Task: estimate the PBEsol result for an antimony-on-germanium substitution (site 2 of 8) in Co$_3$Ni$_5$Ge$_8$ (Pm) (substituted fraction x = 1/16).
Answer: density of states within about 0.4 eV of the Fermi level 0.383 states/eV per atom

Task: estimate the HSE06 result for a neutral vacancy on the scandium sublattice (site 1 of 2) in Sc$_5$In$_3$N$_8$ (Pmmm) (32-atom supercell, referenced to the pure elements) (remark: doubtful: it includes the strain energy of another functional's geometry).
Answer: formation energy 11.01 eV

Task: estimate the vdW-DF result for an isolated sheet of Hf$_5$SSe$_9$ (Cm) (1L).
Answer: ionization energy 5.72 eV

Q: What does r2SCAN give for Sb substituting for Te in a sheet of Mo2SSe2Te (25% Sb) (remark: doubtful)?
A: The electron affinity is 5.23 eV.

Task: estimate the r2SCAN+rVV10 result for Sb substituting for Te (site 3 of 3) in SnGe2Te3 (P3m1) (16.7% Sb).
Answer: lattice constant a 4.203 Å, lattice constant c 11.03 Å, mean distance from the doped site to its 3 nearest neighbours 2.753 Å and change in volume per atom -2.988 %

Task: estimate the r2SCAN+D3(BJ)-ATM result for a vanadium-on-hafnium substitution in Hf$_2$CSn (R$\bar{3}$m) (substituted fraction x = 1/14).
Answer: density of states within about 0.4 eV of the Fermi level 0.473 states/eV per atom

Q: What does HSE06 give for CaLa$_2$ZrO$_6$ (R$\bar{3}$)?
A: The volume is 14.9 Å³ per atom.

Q: What does r2SCAN give for Cu substituting for Ta (site 2 of 2) in TaIr (Pmma) (1 in 12)?
A: The substitution energy is 1.13 eV.

Q: What does HSE12 give for an isolated sheet of CdCl2-type nickel dioxide (1L)?
A: The electron effective mass is 0.82 electron masses.

Q: What does LDA give for the (100) surface of IrCo2 (C2/m) (8.9 Å film) (remark: doubtful: it includes the strain energy of another functional's geometry)?
A: The surface energy is 3.78 J/m².

Q: What does HSE06 give for Al$_4$GaN$_3$As$_2$ (P1)?
A: The energy of mixing from Al5N3As2 and Ga5N3As2 in the C2 structure is 16.42 meV/atom.

Task: estimate the LDA result for the neutral germanium self-interstitial in PbGe$_2$Br$_6$ (R$\bar{3}$m) (36-atom simulation cell).
Answer: calculated widest gap near the Fermi level 1.208 eV and calculated gap between filled and empty levels 0.361 eV

Q: What does BEEF-vdW give for Pt3Zn2 (R-3m)?
A: The density of states within about 0.2 eV of the Fermi level is 0.509 states/eV per atom.

Task: estimate the PET-OMat-S (machine-learned potential) result for CaRuCoSi2 (I-4m2).
Answer: formation energy -0.66 eV per atom

Q: What does PBEsol give for a copper-on-platinum substitution in Fe$_6$CoPt (I4/mmm) (substituted fraction x = 1/4)?
A: The lattice constant a is 5.722 Å, the lattice constant c is 5.704 Å, the mean distance from the doped site to its 8 nearest neighbours is 2.422 Å and the change in volume per atom is -1.635 %.

Q: What does MS-PBEl give for W$_5$Al$_6$ (Cmmm)?
A: The density of states within about 0.4 eV of the Fermi level is 0.531 states/eV per atom.